DFT results

| compound | space group | system | theory | result |
|---|---|---|---|---|
| InAl3P4 | P-43m | Mn on Al's site, an ordered alloy | HSE | r_min(Mn–P), charge state q = +1 2.41 Å; displacement of Mn from the lattice site in charge state +1 0.01 Å; r_min(Mn–P), charge state q = 0 2.42 Å; displacement of Mn from the lattice site in charge state 0 0.00 Å; r_min(Mn–P), charge state q = -1 2.46 Å; displacement of Mn from the lattice site in charge state -1 0.00 Å |
| tetragonal ordered In0.5Al0.5P | P-4m2 | Mn_Al center | DD-RSH-CAM | r_min(Mn–P), charge state q = 0 2.49 Å; displacement of Mn from the lattice site in charge state 0 0.02 Å; r_min(Mn–P), charge state q = -1 2.50 Å; displacement of Mn from the lattice site in charge state -1 0.00 Å |